[r²SCAN] SrAg2GaGe [Imm2]: free-carrier plasma energy without interband screening = 4.66 eV, lowest of the three principal unscreened plasma energies = 3.93 eV, energy of the lowest-lying plasmon = 11.35 eV, solar absorptance of an opaque sample = 45 %, luminous transmittance T_lum for a 10 nm thin film = 21 %, spectral width of the hyperbolic regime = 0.00 eV
[r²SCAN] Ta6IrSn [Pm-3]: free-carrier plasma energy without interband screening = 3.17 eV, energy of the lowest-lying plasmon = 21.16 eV, quasi-static Q_LSPR (−ε1/ε2) at 633 nm = 0.13, solar absorptance of an opaque sample = 38 %, luminous transmittance T_lum for a 10 nm thin film = 15 %, absorptive part ε2 of the interband dielectric function averaged from 800 to 2500 nm = 44